We ran r2SCAN meta-GGA on a Ga atom (bonded to 4 O; 3.41 Å from the defect) at an O vacancy with one H 2.2 Å away (charge -1; as H on metal; the missing O was bonded to 2 Ga and 1 Zn; the metals nearest to the vacant site are Ga at 1.6 Å, Ga at 1.7 Å, Zn at 2.4 Å, Ga at 3.0 Å and Ga at 3.1 Å) in amorphous oxide of Ga and Zn in the atomic ratio 5:1 (remark: not checked against measurements; a learned potential made the glass; metals trap two of the electrons; without the cell's charged background, about 0.2 eV higher per unit of positive charge; with the core hole its sign may differ) and found that its initial-state Ga 1s core-level shift (CLS) from the mean Ga binding energy in the defect-free film is 0.09 eV and its Ga 1s binding energy shift without final-state effects, relative to the same atom in the absence of the defect is 0.07 eV.